DFT results

We ran HISS on O-deficient site (V_O) with added N close to the a-HfO2/a-SiO2 interface (1.5 Å into the amorphous SiO2 from interface 1) (remark: one site in one model; not checked against measurements) and found that its ΔE of the passivation reaction with N2 molecules as reference, E_F = midgap of a-HfO2 (ΔE < 0 exothermic) is 0.02 eV and its passivation reaction energy with NH3 as source and 3/2 H2 as by-product, E_F at mid-gap of amorphous HfO2 (negative if exothermic) is 1.24 eV. We ran r2SCAN on the oxygen vacancy with an added nitrogen atom near the interface of Al2O3 deposited on cation-terminated In0.5Ga0.5As(001) (0.1 Å into the In0.5Ga0.5As from interface 1, the upper cation-terminated (001) face of In0.5Ga0.5As against Al2O3) (remark: one site in one model; includes a wider rearrangement of the stack; not checked against measurements) and found that its E_pass (vs. N2 molecules, E_F at In0.5Ga0.5As midgap, exothermic if negative) is 0.77 eV and its NH3-based passivation reaction energy with 3/2 H2 by-product (negative if exothermic), Fermi energy at mid-gap of In0.5Ga0.5As is 1.76 eV.